{"compound": "(111)-oriented Ag surface", "system": "9.6 Å film", "method": "SCC-DFTB (tight binding)", "surface energy γ [J m⁻²]": 1.06, "expt.": "Ag (Fm-3m): mean surface energy = 1.14 J/m² (crystal-vapor)"}
{"compound": "(001)-oriented TiN surface", "system": "14.7 Å film", "method": "SevenNet-l3i5 (machine-learned potential)", "surface energy γ [J m⁻²]": 1.63}
{"compound": "(100)-oriented tetragonal KNi2Se2 surface", "space_group": "I4/mmm, tetragonal", "system": "3.9 Å film", "method": "SevenNet-0 (machine-learned potential)", "surface energy γ [J m⁻²]": 0.08}
{"compound": "Zr2Ni", "space_group": "I4/mcm", "system": "(101) surface, 6.0 Å film", "method": "PET-OMat-S (machine-learned potential)", "surface energy γ [J m⁻²]": 1.64}
{"compound": "In2AlAs2Sb", "space_group": "Imm2", "system": "(010) surface, 8.6 Å film", "method": "PBE+D3", "remark": "doubtful: it includes the strain energy of another functional's geometry", "surface energy γ [J m⁻²]": 0.68}
{"compound": "(001)-oriented tetragonal Zr3CN2 surface", "space_group": "I4/mmm, tetragonal", "system": "20.9 Å film", "method": "PET-OMat-S (machine-learned potential)", "surface energy γ [J m⁻²]": 0.97}
{"compound": "(100)-oriented tetragonal HfSiSe surface", "space_group": "P4/nmm, tetragonal", "system": "5.3 Å film", "method": "GGA-PBEsol", "remark": "doubtful: it includes the strain energy of another functional's geometry", "surface energy γ [J m⁻²]": 2.01}
{"compound": "(110)-oriented orthorhombic PtPdAuIn surface", "space_group": "Pmm2, orthorhombic", "system": "7.1 Å film", "method": "PET-MAD-S 1.6 (machine-learned potential)", "surface energy γ [J m⁻²]": 1.08}